| formula | space group | case | measured | method | result |
|---|---|---|---|---|---|
| Ga3PAsSb | Imm2 | - | - | MACE-MPA-0 (machine-learned potential) | cell volume per atom 24.6 A^3/atom |
| ScBN2 | Cm | - | - | PBE | average distance from the B site to its 4 nearest neighbors 2.066 Å |
| cubic Ba2BiSbO6 | - | biaxially strained by -1.2% in the (001) plane | - | PET-OMat-S+D3(BJ) (machine-learned potential) | elastic strain energy 4.222 meV/atom; average in-plane stress (tensile positive) -3.603 GPa |
| CdZnS2 | P3m1 | -0.5% biaxial strain in the (0001) plane | - | PBEsol | cell length a 3.918 Å; unit-cell edge length c 13.11 Å; ρ 4.610 g/cm³; ⟨d_NN⟩ 2.386 Å; minimum first-shell coordination distance d_min of S 2.312 Å; longest S bond length in the first coordination shell 2.511 Å |
| Hf2TiNbN4 | R3m | - | - | PET-OMAD-S (machine-learned potential) | second-order elastic constant C44 192.6 GPa; Poisson's ratio (Hill) 0.269; longitudinal wave velocity of the polycrystalline aggregate 6.475 km/s; transverse elastic wave velocity in the polycrystal 3.639 km/s; Debye temperature (elastic) 548.2 K |
| SnGe2Se3 | P-3m1 | - | - | SevenNet-l3i5 (machine-learned potential) | ΔH_f -0.28 eV atom⁻¹ |
| Ni3Cu3Sn2 | R3m | - | - | r2SCAN+rVV10 | density of states N(E) averaged over approximately E_F ± 0.2 eV 0.434 states/eV per atom |
| ScYO3 | R3c | uniaxial strain ∥ [0001]: -1.5% | - | PBEsol | m_h* (harmonic average over directions) 1.405 m_e; elastic strain energy 1.402 meV/atom; applied uniaxial stress (σ > 0 for tension) -2.211 GPa |
| rhombohedral lanthanum orthoferrite | R-3c | ferromagnetically ordered | LaFeO3 (Pnma): ordered moment 4.6 μB (for Fe) | SCAN | density of states N(E) averaged over approximately E_F ± 0.2 eV 0.251 states/eV per atom; DOS spin polarization near E_F -16.00 %; maximum spin magnetic moment on a single atom 4.049 μB |
| Sr2ZrTiO6 | Amm2 | fixed Ba2ZrTiO6 cell | - | PBE | electron band mass 0.97 m_e |
| Pb2SnTiO6 | P4mm | input geometry with Cm symmetry | - | GW (G0W0 from PBE) | computed smallest direct gap 3.678 eV |
| Cs2FeCl4 | I4/mmm | - | - | LDA | magnetization M 0.57 Bohr magnetons per atom |